compound & symmetry & case & functional & remark & result & measured \\
\hline
rock salt Zn0.67Mg0.33O with Ga on 8.33% of the cation sites and compensating vacancies on 4.17% of the cation sites & - & stress-free, one quasi-random Zn26Mg16Ga4O48 cell & DFT (PBEsol) & not checked against measurements & lattice constant a 4.238 Å & - \\
planar-constrained hexagonal h-AlN with 25% of the cations replaced by Mg and 25% by Sn & - & cell and ions relaxed to zero stress, single Al$_{24}$Mg$_{12}$Sn$_{12}$N$_{48}$ SQS cell & DFT (PBEsol) & not checked against measurements & lattice constant a 3.470 Å; lattice constant c 4.398 Å & - \\
perovskite SrTiO$_3$:Ba (4 Ba_Sr per 8 f.u.) & - & one quasi-random cell, (110) film at -2% biaxial strain, space group Ama2, pseudocubic axes a ≤ b & DFT-LDA & not checked against measurements; for one orientation of the dopants & lattice constant a 3.891 Å; lattice constant b 3.891 Å; lattice constant c 3.823 Å; volume per formula unit 57.83 Å³; mean bond angle at the anions that join octahedra 175.7 degrees; largest deviation of a cell angle from 90° 2.0 degrees & - \\
polar orthorhombic (Pca21) Hf0.5Zr0.5O2 with Sc on 3.12% of the cation sites and F on 1.56% of the anion sites & - & stress-free, one quasi-random Zr16Hf15ScO63F cell & HSE06 hybrid DFT & not checked against measurements & lattice constant a 5.255 Å; lattice constant b 5.045 Å; lattice constant c 5.075 Å & - \\
zinc blende Zn0.67Mg0.33O with Ca on 16.7% of the cation sites & - & stress-free, one quasi-random Zn24Mg16Ca8O48 cell & DFT (PBEsol) & not checked against measurements & lattice constant a 4.650 Å & - \\
planar-constrained hexagonal h-AlN with 8.33% of the cations replaced by In and 8.33% by Lu & - & cell and ions relaxed to zero stress, single Al$_{40}$In$_4$Lu$_4$N$_{48}$ SQS cell & r2SCAN meta-GGA & not checked against measurements & lattice constant a 3.377 Å; lattice constant c 4.315 Å & - \\
180° domain wall parallel to (10$\bar{1}$0) in Al$_{0.667}$Ca$_{0.167}$Hf$_{0.167}$N (wurtzite, P6_3mc) & - & IDB* zigzag wall, one random alloy configuration, 216-site supercell & r2SCAN+rVV10 & - & lattice constant a (of a single domain) 3.314 Å; lattice constant c (of a single domain) 5.078 Å & - \\
silicon-doped wurtzite Zn$_{0.67}$Mg$_{0.33}$O (2.08% of the cation sites) with 2.08% compensating cation vacancies & - & cell and ions relaxed to zero stress, single Zn$_{30}$Mg$_{16}$SiO$_{48}$ SQS cell & DFT-LDA & not checked against measurements & lattice constant a 3.204 Å; lattice constant c 5.107 Å & - \\
Zn/O co-substituted zinc-blende Al$_{0.67}$Sc$_{0.33}$N with cation-site Zn and anion-site O fractions of 4.17% and 4.17% respectively & - & cell and ions relaxed to zero stress, single Al$_{30}$Sc$_{16}$Zn$_2$N$_{46}$O$_2$ SQS cell & r2SCAN+rVV10 & not checked against measurements & lattice constant a 4.537 Å & - \\
zinc blende GaN with Sr on 12.5% of the cation sites and Ge on 12.5% of the cation sites & - & stress-free, one quasi-random Ga36Sr6Ge6N48 cell & DFT-LDA & not checked against measurements & lattice constant a 4.570 Å & - \\
a (111) superlattice of rock-salt MgO and CaO & - & 2 and 2 cation planes in turn, stress-free, space group R-3m, pseudocubic axes a ≤ b ≤ c & r2SCAN+rVV10 & not checked against measurements & lattice constant a 4.494 Å; lattice constant b 4.494 Å; lattice constant c 4.494 Å; volume per formula unit 22.69 Å³; largest deviation of a cell angle from 90° 0.2 degrees & - \\
layered hexagonal ZnO, held flat, with Sc substituted on 12.5% of cation sites and 6.25% of cation sites left vacant for charge compensation & - & cell and ions relaxed to zero stress, single Zn$_{39}$Sc$_6$O$_{48}$ SQS cell & DFT (PBEsol) & - & lattice constant a 3.425 Å; lattice constant c 4.513 Å & - \\
planar-constrained hexagonal h-ZnO with 25% of the cations replaced by Be & - & wz (0001) in-plane lattice, ε$_∥$ = -2%, 1 SQS, Zn$_{36}$Be$_{12}$O$_{48}$ & r2SCAN+rVV10 & not checked against measurements & lattice constant a 3.027 Å; lattice constant c 5.399 Å & - \\
planar-constrained hexagonal h-AlN with 8.33% of the cations replaced by Zn and 8.33% by Zr & - & wz (0001) in-plane lattice, ε$_∥$ = +2%, 1 SQS, Al$_{40}$Zn$_4$Zr$_4$N$_{48}$ & r2SCAN meta-GGA & not checked against measurements & lattice constant a 3.232 Å; lattice constant c 4.445 Å & - \\
planar-constrained hexagonal h-AlN with 33.3% of the cations replaced by Y & - & wz (0001) in-plane lattice, ε$_∥$ = +2%, 1 SQS, Al$_{32}$Y$_{16}$N$_{48}$ & DFT-LDA & not checked against measurements & lattice constant a 3.391 Å; lattice constant c 4.638 Å & - \\
planar-constrained hexagonal h-GaN with 8.33% of the cations replaced by Ca and 8.33% by Si & - & wz (0001) in-plane lattice, ε$_∥$ = +2%, 1 SQS, Ga$_{40}$Ca$_4$Si$_4$N$_{48}$ & DFT-LDA & not checked against measurements & lattice constant a 3.240 Å; lattice constant c 4.756 Å & - \\
rock salt AlN with Ca on 25% of the cation sites and Sn on 25% of the cation sites & - & stress-free, one quasi-random Al24Ca12Sn12N48 cell & r2SCAN meta-GGA & not checked against measurements & lattice constant a 4.457 Å & - \\
planar-constrained hexagonal h-GaN with 16.7% of the cations replaced by Ca and 16.7% by Si & - & wz (0001) in-plane lattice, ε$_∥$ = 0%, 1 SQS, Ga$_{32}$Ca$_8$Si$_8$N$_{48}$ & DFT (PBEsol) & not checked against measurements & lattice constant a 3.238 Å; lattice constant c 5.126 Å & - \\
rock-salt MgO with 4 Zn for Mg in 16 formula units & - & one quasi-random cell, stress-free, space group Fmm2, pseudocubic axes a ≤ b ≤ c & r2SCAN+rVV10 & not checked against measurements & lattice constant a 4.205 Å; lattice constant b 4.206 Å; lattice constant c 4.206 Å; volume per formula unit 18.60 Å³ & - \\
silicon carbide & F$\bar{4}$3m, No. 216 & isobaric, 8 GPa hydrostatic pressure & RPBE & - & lattice constant a 4.346 Å & SiC (β (cubic), F-43m) at ambient pressure: a = 4.36 Å \\
planar-constrained hexagonal h-GaN with 8.33% of the cations replaced by Ca and 8.33% by Hf & - & wz (0001) in-plane lattice, ε$_∥$ = -2%, 1 SQS, Ga$_{40}$Ca$_4$Hf$_4$N$_{48}$ & DFT (PBEsol) & not checked against measurements & lattice constant a 3.201 Å; lattice constant c 5.337 Å & - \\
Al/H co-substituted polar orthorhombic ZrO$_2$, Al at 6.25% of the cation sublattice and H at 3.12% of the anion sublattice & - & cell and ions relaxed to zero stress, single Zr$_{30}$Al$_2$O$_{62}$H$_2$ SQS cell & r2SCAN+rVV10 & not checked against measurements & lattice constant a 5.268 Å; lattice constant b 5.033 Å; lattice constant c 5.044 Å & - \\
rock-salt CaO with 4 Be for Ca in 16 formula units & - & one quasi-random cell, stress-free, space group P1, pseudocubic axes a ≤ b ≤ c & DFT-LDA & not checked against measurements & lattice constant a 4.610 Å; lattice constant b 4.652 Å; lattice constant c 4.677 Å; volume per formula unit 24.99 Å³; largest deviation of a cell angle from 90° 4.2 degrees & - \\
planar-constrained hexagonal h-AlN with 12.5% of the cations replaced by Mg and 12.5% by Ge & - & cell and ions relaxed to zero stress, single Al$_{36}$Mg$_6$Ge$_6$N$_{48}$ SQS cell & DFT (PBEsol) & not checked against measurements & lattice constant a 3.333 Å; lattice constant c 4.211 Å & - \\